short-circuited Mo(110)/Hf0.5Zr0.5O2(001)/Mo(110) capacitor with a polar Pca2_1 film, 8 cation planes thick, ordered alloy, bcc Mo strained to fit the film, abrupt single-domain model, polarization counted from cubic fluorite, with Zn in place of all the outermost cations and 1 O removed for each outermost cation at its top interface, at the bottom electrode by PBEsol on r²SCAN+rVV10 geometries (remark: the same calculation in r2SCAN+rVV10 missed its lab check; includes any change in the interface's bonding) -> n-type Schottky barrier for P away from the electrode relative to P toward it 0.25 eV
short-circuited Mo(110)/ZrO2(001)/Mo(110) capacitor with a polar Pca2_1 film, 10-cation-plane slab, molybdenum in the bcc structure strained in plane to fit the ferroelectric, abrupt interfaces, no domain walls, polarization taken relative to the cubic CaF2-type phase by PBEsol with a finer k-mesh on r²SCAN+rVV10 geometries (remark: the same calculation in r2SCAN+rVV10 missed its lab check; includes any change in the interface's bonding) -> n-type Schottky barrier for P away from the electrode relative to P toward it 0.01 eV
ferroelectric orthorhombic (Pca2_1) Hf0.5Zr0.5O2(111) sandwiched between short-circuited Pt(111) electrodes, 6 cation planes thick, ordered alloy, fcc Pt strained to fit the film, abrupt single-domain model, polarization counted from cubic fluorite, with W in place of all the outermost cations and 1 O added for each outermost cation at its top interface, at the bottom electrode by PBEsol with a finer k-mesh on r²SCAN+rVV10 geometries (remark: the same calculation in r2SCAN+rVV10 missed its lab check; an electrode reconstructed; sensitive to spin; includes any change in the interface's bonding) -> n-type Schottky barrier for P away from the electrode relative to P toward it -0.04 eV
wurtzite Ga0.67Sc0.33N(0001) thin-film capacitor with its top and bottom Au(111) electrodes shorted together, film: 8 cation layers, single domain, alloy ordering: zigzag minority-cation chains, electrodes: FCC Au strained to film, interfaces: abrupt by RPBE on r²SCAN+rVV10 geometries (remark: the same calculation in r2SCAN+rVV10 missed its lab check; includes any change in the interface's bonding) -> n-type Schottky barrier for P away from the electrode relative to P toward it 0.52 eV
MFM capacitor at V = 0 (film: Pca21 HfO2 (001), both electrodes: ZrN (111) with Zr termination), film thickness 8 cation planes, misfit strain taken up by rock-salt ZrN, sharp interfaces, no domain walls, P measured from cubic fluorite by PBEsol with a finer k-mesh on r²SCAN+rVV10 geometries (remark: the same calculation in r2SCAN+rVV10 missed its lab check; the electrode is strained by up to 6.9%; includes any change in the interface's bonding) -> n-type Schottky barrier for P away from the electrode relative to P toward it 0.37 eV
short-circuited Ru(0001)/Hf0.5Zr0.5O2(111)/Ru(0001) capacitor with a polar Pca2_1 film, 6 cation planes thick, ordered alloy, hcp Ru strained to fit the film, abrupt single-domain model, polarization counted from cubic fluorite, with Zr in place of all the outermost cations at its top interface, at the top electrode by PBEsol with a finer k-mesh on r²SCAN+rVV10 geometries (remark: the same calculation in r2SCAN+rVV10 missed its lab check; includes any change in the interface's bonding) -> n-type Schottky barrier for P away from the electrode relative to P toward it -0.25 eV
wurtzite Al0.67Sc0.33N(0001) thin-film capacitor with its top and bottom Mo(110) electrodes shorted together, 8 cation planes thick, ordered alloy with zigzag chains of the rarer cation, bcc Mo strained to fit the film, abrupt single-domain model, with Nb in place of the metal of the electrode's first plane at its top interface, at the top electrode by LDA on r²SCAN+rVV10 geometries (remark: the same calculation in r2SCAN+rVV10 missed its lab check; includes any change in the interface's bonding) -> n-type Schottky barrier for P away from the electrode relative to P toward it -0.57 eV
MFM capacitor at V = 0 (film: Pca21 Hf0.5Zr0.5O2 (001), both electrodes: TiN (111) with Ti termination), 8 cation planes thick, ordered alloy, rock-salt TiN strained to fit the film, abrupt single-domain model, polarization counted from cubic fluorite, with 1/2 O added and 1/2 H added for each outermost cation at its top interface, at the bottom electrode by LDA on r²SCAN+rVV10 geometries (remark: the same calculation in r2SCAN+rVV10 missed its lab check; includes any change in the interface's bonding) -> n-type Schottky barrier for P away from the electrode relative to P toward it 0.49 eV
short-circuited W(110)/Hf0.5Zr0.5O2(001)/W(110) capacitor with a polar Pca2_1 film, 8 cation planes thick, ordered alloy, bcc W strained to fit the film, abrupt single-domain model, polarization counted from cubic fluorite, with 1 O removed for each outermost cation at its top interface, at the bottom electrode by PBEsol on r²SCAN+rVV10 geometries (remark: the same calculation in r2SCAN+rVV10 missed its lab check; includes any change in the interface's bonding) -> n-type Schottky barrier for P away from the electrode relative to P toward it -0.64 eV
a shorted capacitor of wurtzite ZnO (0001) between N-ended MoN(0001) electrodes, 8 cation planes thick, NiAs-type MoN strained to fit the film, abrupt single-domain model by r²SCAN+rVV10 (remark: this method missed its lab check; an electrode reconstructed; carriers spilled into the film in r2SCAN+rVV10, so barriers and fields reflect a pinned band edge, not the interface; includes any change in the interface's bonding) -> n-type Schottky barrier for P away from the electrode relative to P toward it 0.50 eV, eff. screening length 0.027 Å
thin-film GaN(0001) capacitor (wurtzite phase, SrO-terminated SrVO3(001) electrodes, short-circuited), film thickness 8 cation planes, cubic perovskite SrVO3 electrodes strained to the film, sharp interfaces, single domain by PBEsol with a finer k-mesh on r²SCAN+rVV10 geometries (remark: the same calculation in r2SCAN+rVV10 missed its lab check; an electrode reconstructed; sensitive to spin; carriers spilled into the film in r2SCAN+rVV10, so barriers and fields reflect a pinned band edge, not the interface; includes any change in the interface's bonding) -> n-type Schottky barrier for P away from the electrode relative to P toward it 2.75 eV
short-circuited W(110)/HfO2(001)/W(110) capacitor with a polar Pca2_1 film, 8 cation planes thick, bcc W strained to fit the film, abrupt single-domain model, polarization counted from cubic fluorite, with 1/2 H added for each outermost cation at its top interface, at the top electrode by TASK on r²SCAN+rVV10 geometries (remark: the same calculation in r2SCAN+rVV10 missed its lab check; includes any change in the interface's bonding) -> n-type Schottky barrier for P away from the electrode relative to P toward it -0.17 eV